DFT results

Task: estimate the ωB97M-V/C-PCM//B3LYP-D4 result for the aqueous cleavage of the Si-Si bond of Si(OH)-Si across the dimer of a nine-atom cage cut from Si(100) and capped with H (a cluster model of silicon) by HF (3 additional explicit H₂O, etchant at 1 mol L⁻¹, associative reaction path) (remark: this method missed its lab check; in ωB97M-V/SMD it lies below a neighboring minimum, so is no barrier from that side).
Answer: ΔG(separated reactants → TS1) for Si-F formation with 2 H transfers at 25 °C 61.9 kJ mol⁻¹

Task: estimate the ωB97M-V//ωB97X-D3(BJ) result for the gas-phase dissociation ZnMe(NCO) → ZnMe + NCO (remark: not checked against measurements).
Answer: energy required to break the bond at T = 0 K 4.60 eV

Q: What does r2SCAN+rVV10 give for bis(ethylbenzene)molybdenum adsorbed on a full inhibitor layer of acetic acid (bound by AcOH → C2H3O2* + ½ H2; 7.4 per nm²) on bare (110) face of tungsten (1.48 nm² surface unit cell)?
A: The shortest H(molecule)–H(inhibitor) distance is 2.27 Å, the height of the precursor's Mo relative to the undisturbed layer's topmost non-H atom is 4.2 Å and the Q_Bader(adsorbate) is 0.02 e.

Task: estimate the ωB97M-V/SMD//B3LYP-D4 result for Ge–Si bond cleavage in Ge(SiH₃)(OH)₂-SiH₃ (a cluster model of SiGe) by F⁻ in aqueous solution (1 further explicit water, etchant at 1 mol/L, associative path) (remark: this method missed its lab check; with so few waters the separated reactants lie too high, so the etchant seems too reactive; ωB97M-V's barriers for Ge and SiGe are far above those from measured etch rates).
Answer: in vacuo electronic energy contribution to the free energy of activation at 25 °C 79.6 kJ mol⁻¹, implicit solvation contribution to the free energy barrier at 25 °C 29.2 kJ mol⁻¹, contribution of the zero-point energy change to the free energy of activation at 25 °C -16.6 kJ mol⁻¹, ΔH_therm contribution to ΔG‡(25 °C) -1.4 kJ mol⁻¹ and entropy correction (-TΔS) to the Gibbs activation energy at 25 °C 1.1 kJ mol⁻¹

Q: What does r2SCAN give for a W substitutional on Ga in InGaZnO₄ (indium gallium zinc oxide) (No. 10) (+3 charge state, Ga and Zn arranged in ordered rows)?
A: The mean Bader charge on the 3 O atoms in the lower-valued of 2 groups at 1.8 Å from the defect centre is -1.15 e, the q_Bader(O) for one atom 1.8 Å from the defect center (higher of 2 distinct values at this distance) is -1.10 e, the Q_O (Bader, single atom at r = 2.1 Å from the defect centre) is -1.29 e, the Q_Ga (Bader, single atom at r = 3.3 Å from the defect centre) is 1.90 e, the average net Bader charge of 6 zinc atoms at a distance of 3.4 Å from the defect centre is 1.33 e and the average net Bader charge of 2 gallium atoms at a distance of 3.4 Å from the defect centre is 1.93 e.

Q: What does RPBE//r2SCAN+rVV10 give for the etch reaction CuCl2(s) + 2 THF(g) → CuCl2(THF)2(g) of CuCl₂ (bulk) (C2/m) (remark: only r2SCAN+rVV10 has a lab check's verdict)?
A: The net reaction energy per atom removed is 0.18 eV.

Task: estimate the transition-state theory on rev-vdW-DF2//r2SCAN+rVV10 result for the reaction C5H4N* + H2O → pyridine + OH* at a full inhibitor layer of pyridine (bound by pyridine → C5H4N* + ½ H2; 4.5 per nm²) on clean (100)-oriented TiN surface (in-plane cell area 1.78 nm², pressure of the gas 10 Pa) (remark: r2SCAN+rVV10 missed its lab check on layers' densities and losses).
Answer: log10 of net reaction events per site per second at 150 °C, disregarding competing reactions 4.8, log10 of net reaction events per site per second at 250 °C, disregarding competing reactions 4.7, log10 of net reaction events per site per second at 350 °C, disregarding competing reactions 4.7 and log10 of net reaction events per site per second at 450 °C, disregarding competing reactions 4.5

Q: What does HSE06 give for HfO₂ in the tetragonal P42/nmc structure with La replacing 6.25% of the cations and F replacing 3.12% of the anions (fully relaxed, single Hf₃₀La₂O₆₂F₂ SQS) (remark: not checked against measurements; the tetragonal cell is distorted, and is tetragonal only on average)?
A: The computed band gap (counting any defect levels) is 6.24 eV.

Q: What does detailed balance with unit sticking on r2SCAN+rVV10//rev-vdW-DF2 give for CO adsorbed on Al/Ni-terminated NiAl(110) (remark: the same calculation in rev-vdW-DF2 missed its lab check on binding energies)?
A: The log10 k_des (s⁻¹) at 200 °C is 0.7, the log10 k_des (s⁻¹) at 300 °C is 3.3 and the log10 k_des (s⁻¹) at 400 °C is 5.0.

Q: What does PBEsol ΔSCF on HSE06 geometries give for a Hf atom (bonded to 5 O at 1.94 to 2.15 Å; 2.2 Å from the defect's centre; 0.8 Å into the amorphous HfO2 from the interface) at an O vacancy (charge +1; spin moment 1 μB; 2.7 Å into the amorphous HfO2 from the interface) in a stack of bilayer of a-HfO₂ on top of a-SiO₂ (remark: atoms' shifts narrowly missed their lab check; one small model of the interface; includes a wider rearrangement of the stack; the frozen core made Hf's shifts 21% too large in test molecules)?
A: The initial-state Hf 4f CLS vs. the mean line of the defect-free a-HfO₂ interior is 0.13 eV.

Task: estimate the HSE06 band edges on the r2SCAN+rVV10 line-up result for a shorted capacitor of wurtzite Al0.67Sc0.33N (0001) between Zr(0001) electrodes (8 cation planes thick, ordered alloy with zigzag chains of the rarer cation, hcp Zr strained to fit the film, single domain) (remark: this method missed its lab check; an interface reacted).
Answer: electron Schottky barrier height with polarization pointing away from the interface 0.65 eV, electron barrier Φe at the interface with positive bound polarization charge 0.68 eV, φBp at the interface where P points from the electrode into the film 3.50 eV and hole Schottky barrier height with polarization pointing toward the interface 3.47 eV

Task: estimate the G0W0@r2SCAN + r2SCAN+rVV10 relaxation energies result for a P substitutional on Mo in 3R-molybdenum(IV) sulfide (No. 160) (remark: not converged with the cell's size; not checked against measurements).
Answer: trap level Et − Ev (0/-) 0.32 eV

Q: What does rev-vdW-DF2 give for the band of the bend of OH bonded to two Al (the 3rd highest in wavenumber of 3 such; 2 modes per cell) at the reacting site before the step O-H* + MoF6 → O-MoF5* + HF on α-Al₂O₃(0001) (hydroxylated, bridging OH: 15.3 nm⁻²) (1.4 nm² supercell) (remark: such values missed their lab check in r2SCAN+rVV10; less sure, as it couples to atoms that were held)?
A: The intensity-weighted mean harmonic frequency is 749 cm^-1.

Task: estimate the rev-vdW-DF2//r2SCAN+rVV10 result for the reaction O-H* + MoCl5 → O-MoCl4* + HCl at a full inhibitor layer of ethanol (bound by EtOH + OH* → C2H5O* + H2O; 5.9 per nm²), less one molecule per cell, on amorphous HfO2 with 6.7 OH per nm² (1.19 nm² cell) (remark: not checked against measurements; from a constrained structure, not a true saddle; one patch of a glass that a learned potential made).
Answer: ETS relative to the separated reactants -0.12 eV and ETS(inhibited) − ETS(uninhibited), each at its best site 1.52 eV

Q: What does ωB97M-V//ωB97X-D3(BJ) give for gaseous CF3C≡CF (name: tetrafluoropropyne)?
A: The energy of the optimised cation relative to the vertically ionised molecule is -0.39 eV.

Task: estimate the PBE0-D3(BJ)//ωB97X-D3(BJ) result for gaseous TeCl(NEtMe) (name: chloro(ethylmethylamido)tellurium) (remark: not checked against measurements; the ion is at best metastable).
Answer: adiabatic ionization potential 7.59 eV

Q: What does r2SCAN give for a F substitutional on O in cubic yttrium(III) oxide (net charge -1 e)?
A: The Bader charge of one Y atom 1.9 Å from the defect center (lower value of the 2 types at that distance) is 2.04 e, the q_Bader(Y) for one atom 1.9 Å from the defect center (higher of 2 distinct values at this distance) is 2.11 e, the Q_O (Bader, single atom at r = 2.7 Å from the defect centre) is -1.46 e, the average net Bader charge of 3 oxygen atoms at a distance of 2.9 Å from the defect centre is -1.45 e, the Q_Y (Bader, single atom at r = 3.1 Å from the defect centre) is 2.03 e and the Q_Y (Bader, single atom at r = 3.2 Å from the defect centre) is 2.23 e.

Task: estimate the RPBE on r2SCAN geometries result for an additional copper atom in the amorphous W₃₉Si₂₃N₃₈ matrix (relaxation started from the biggest holes in the network, averaged over sites) (remark: not checked against measurements; a learned potential made the glass).
Answer: heat of solution relative to bulk Cu 0.42 eV

Q: What does B2GP-PLYP-D3(BJ)//ωB97X-D3(BJ) give for gaseous Rh(NH2)3 (name: triamidorhodium) (remark: not checked against measurements)?
A: The vertical ionization potential is 7.78 eV, the adiabatic ionization potential is 7.81 eV, the adiabatic electron affinity EA_ad is 0.46 eV and the E(neutral) − E(anion) at the anion's equilibrium geometry is 1.73 eV.

Task: estimate the PBE0-D3(BJ)//ωB97X-D3(BJ) result for the gas-phase dissociative ionization e⁻ + BMe2(OSiH3) → BMe(OSiH3) + CH3⁺ + 2 e⁻ (remark: not checked against measurements).
Answer: thermodynamic energy threshold E_thr at 0 K 14.23 eV

Task: estimate the BEEF-vdW on rev-vdW-DF2 geometries result for an ordered monolayer of the thiol C18H38S (R-SH → RS* + ½ H2, R = octadecyl) on Ag(111) (clean surface) (grafting density 4.63 molecules/nm², 1 per simulation cell) (remark: not checked against measurements).
Answer: bare-surface work function Φ0 4.65 eV

Q: What does LC-ωPBE-D3(BJ)/SMD//B3LYP-D4 give for Si-O bond breaking by H2O in the water-solvated SiF₃-OSi(OSiH₃)₃ cluster model of SiO₂ (3 additional explicit water molecules, pure water, associative mechanism) (remark: this method missed its lab check)?
A: The Gibbs free energy of the third intermediate (adduct) relative to the separated reactants at 25 °C is 13.6 kJ mol⁻¹, the ΔG(TS4) vs. separated reactants (Si–O cleavage, 25 °C) is 31.9 kJ mol⁻¹ and the G_rel of the product complex (25 °C, reference: infinitely separated reactants) is 22.6 kJ mol⁻¹.

Q: What does r2SCAN give for Al at the coincidence interface of Ru(0001) with Al-terminated α-Al2O3(0001) (most stable solute position, Γ = 1/0.76 atoms/nm², 3:1 interface supercell, twisted by 30°, Al₂O₃ lattice strained -1.6% and -1.6%) (remark: an idealized interface, with no sites tried inside the Al2O3)?
A: The nearest O neighbour distance from the Al solute is 2.05 Å, the shortest Al-Al distance from the solute is 2.60 Å, the nearest Ru neighbour distance from the Al solute is 2.63 Å and the Al solute Voronoi volume is 13.4 Å³.

Task: estimate the r2SCAN+rVV10 on rescaled rev-vdW-DF2 geometries result for W in place of one Cu atom 1.0 Å below the Al-terminated θ-CuAl2(001) surface (remark: the same calculation in rev-vdW-DF2 missed its lab check on pure metals).
Answer: formation energy of substitutional W on the Cu site (referenced to the elemental solids) 1.45 eV and segregation energy relative to the equivalent site 3.5 Å below the surface (negative if this site is favored) -0.75 eV